Calculated properties

Within r²SCAN+U, RaCuFeCmO5 [P4mm, tetragonal] is found to have an E_hull of 0.0 meV per atom, a crystallographic density Dx of 9.11 g/cm3, a total magnetization of 0.00 μB per formula unit and a DFT+SOC formation energy of -2.339 eV/atom. Within r²SCAN, Pa3BiRb4O12 [Im-3m, cubic] is found to have an E_hull of 5 meV per atom, a cohesive energy per atom of 5.76 eV/atom, a crystallographic density Dx of 7.29 g/cm3 and a DFT+SOC formation energy of -2.831 eV/atom.